At the PBE level, orthorhombic Ba$_{2}$Co$_{3}$As$_{2}$P$_{2}$ in Ibam shows a ΔE$_{f}$ of -0.67 eV atom⁻¹.

According to PET-MAD-S 1.6 (machine-learned potential), rhombohedral thallium arsenic selenide in R3m has a ΔE$_{f}$ of -0.39 eV atom⁻¹.

According to PBEsol, orthorhombic ordered SrZr$_{0.5}$Ti$_{0.5}$O$_{3}$ in Pmm2 has a ΔE$_{f}$ of -3.30 eV atom⁻¹.

According to PBEsol, rhombohedral TiMoCSi in R3m has a ΔE$_{f}$ of -0.49 eV atom⁻¹.

At the LDA level, cubic NiSiC in F$\bar{4}$3m shows a ΔE$_{f}$ of 0.79 eV atom⁻¹.

According to r²SCAN+rVV10, orthorhombic ordered Sn$_{0.5}$Ge$_{0.5}$O in Pmn2$_{1}$ (remark: doubtful: it includes the strain energy of another functional's geometry) has a ΔE$_{f}$ of -1.28 eV atom⁻¹.

At the r²SCAN level, trigonal Li$_{18}$Ga$_{5}$Si$_{3}$ in P3m1 (remark: doubtful: it includes the strain energy of another functional's geometry) shows a ΔE$_{f}$ of -0.25 eV atom⁻¹.

At the PBEsol level, monoclinic Pb$_{2}$ZrSnS$_{6}$ in Cm shows a ΔE$_{f}$ of -0.68 eV atom⁻¹.

At the PET-OMat-S (machine-learned potential) level, monoclinic MoPtSe$_{4}$ in P2/m (remark: not the ground state; doubtful: it includes the strain energy of another functional's geometry) shows a ΔE$_{f}$ of -0.25 eV atom⁻¹.

At the PBEsol level, rhombohedral ordered Cd$_{0.4}$Zn$_{0.6}$S$_{0.8}$Se$_{0.2}$ in R3m shows a ΔE$_{f}$ of -0.70 eV atom⁻¹.

At the PBEsol level, tetragonal Ba$_{2}$VNiO$_{6}$ in P4/mmm (remark: doubtful: it includes the strain energy of another functional's geometry) shows a ΔE$_{f}$ of -2.23 eV atom⁻¹.

According to rev-vdW-DF2, Al2Ga3N3As2 in R3m has a ΔE$_{f}$ of -0.22 eV atom⁻¹.